Zr3Fe2Ir intermetallic [P4/mmm]
functional: r²SCAN
unit-cell edge length a: 3.219 Å
lattice parameter c: 9.796 Å
crystallographic density D_x: 9.446 g/cm3
average nearest-neighbor distance: 2.771 Å
shortest interatomic distance: 2.741 Å

wurtzite ZnS [P63mc]
functional: HSE06
unit-cell edge length a: 3.830 Å
lattice parameter c: 6.276 Å
crystallographic density D_x: 4.058 g/cm3
average nearest-neighbor distance: 2.347 Å
mean interatomic distance between sulfur and its 4 nearest neighbouring atoms: 2.348 Å
expt.: a = 3.822, c = 6.26 Å (wurtzite, 300 K), density = 4.09 g/cm³ (wurtzite 2H, X-ray density)

palladium arsenide (Pd3As) [P1]
functional: MS1
mean density of states in a window of roughly ±0.4 eV centred on E_F: 0.423 states/eV per atom

francium sodium copper phosphide (FrNa2Cu3P2) [R-3m], Cs on the Fr site, 1/4 substitution
functional: PET-MAD-S 1.6 (machine-learned potential)
substitution energy E_sub: 0.0 eV

Sn6Te3Se2 [C2/m]
functional: PBEsol
volume per atom: 28 A^3/atom

BaIr2GaSn [P4/nmm], neutral Sn-on-Ir antisite (4-fold site), 30-atom cell, from the pure elements
functional: r²SCAN
E_f: 1.2 eV

chromium cobalt germanide (Cr2CoGe) [F-43m]
functional: r²SCAN
remark: doubtful
lowest Γ-point phonon frequency excluding acoustic modes (imaginary reported as negative): 146.1 cm^-1

TaTi5C4Si2 [P-3m1], neutral missing Ti atom (site 3 of 3), 48-site supercell
functional: r²SCAN
mean density of states in a window of roughly ±0.4 eV centred on E_F: 0.333 states/eV per atom

Hf2SnS6 [P-31m], sheet, 3 layers
functional: LDA
E_vac − E_VBM: 6.7 eV

Mn3FeNi12 intermetallic [Cmmm], neutral Fe-on-Mn antisite (site 2 of 2), relative to the pure elements, supercell of 32 atoms
functional: HSE06
remark: doubtful: it includes the strain energy of another functional's geometry
E_f: -0.2 eV

TiMo2Si2C5 [R3m], vanadium on the Ti site, 1/4 substitution
functional: PBEsol
mean density of states in a window of roughly ±0.4 eV centred on E_F: 0.374 states/eV per atom

In2Al2BAs5 [R3m], (11-20) surface, 8.0 Å film
functional: PBEsol
surface energy σ: 0.4 J m⁻²

Na2CN2 [C2/m]
functional: PBEsol
unit-cell edge length a: 5.017 Å
unit-cell edge length b: 4.949 Å
lattice parameter c: 5.480 Å
crystallographic density D_x: 2.222 g/cm3
average nearest-neighbor distance: 1.707 Å
mean interatomic distance between carbon and its 2 nearest neighbouring atoms: 1.242 Å

Rh2In3, (0001) film, about 11 Å thick, with Cd for the outermost In
functional: PBEsol
average nearest-neighbor distance: 2.685 Å
vertical distance between the top and bottom atoms: 9.297 Å
nearest-neighbour separation between a substitutional atom and the host film: 2.739 Å

Ba4Na4SeS3F4 [I4mm]
functional: vdW-DF2
remark: doubtful
hole eff. mass (directional harmonic avg.): 1.193 m_0

SiC [P3m1], Cl on the C site (site 2 of 5), 1/20 substitution
functional: r²SCAN+D3(BJ)-ATM
remark: doubtful: the cell, or its vacuum, may be too small for this result
computed maximum bandgap in the neighbourhood of the Fermi energy: 1.366 eV
computed ε(lowest unoccupied) − ε(highest occupied): 0.000 eV
expt.: undoped SiC (α (wurtzite), P63mc): band gap = 3.3 eV (indirect)